Within ωB97X-D3(BJ), gaseous Si(NH2)(NMe2)2⁻ (singlet, anion of: amidobis(dimethylamido)silicon) is found to have a shortest Si-N distance (center to ligand) of 1.812 Å, a longest Si-N distance (center to ligand) of 1.842 Å, a smallest N-Si-N angle of 95 degrees and a largest N-Si-N angle of 106 degrees.
Within ωB97X-D3(BJ), gaseous Si(NMe2)3(OH)⁺ (doublet, cation of: tris(dimethylamino)(hydroxy)silane) is found to have a shortest Si-N distance (center to ligand) of 1.672 Å, a longest Si-N distance (center to ligand) of 1.747 Å, a Si-O distance of 1.623 Å, a smallest N-Si-N angle of 96 degrees, a largest N-Si-N angle of 112 degrees and a smallest N-Si-O angle of 106 degrees.
gaseous Si(NMe2)3(OMe)⁺ (doublet, cation of: tris(dimethylamino)(methoxy)silane) was studied in ωB97X-D3(BJ), where its shortest Si-N distance (center to ligand) equals 1.674 Å, its longest Si-N distance (center to ligand) equals 1.773 Å, its Si-O distance equals 1.613 Å, its smallest N-Si-N angle equals 97 degrees, its largest N-Si-N angle equals 112 degrees and its smallest N-Si-O angle equals 103 degrees.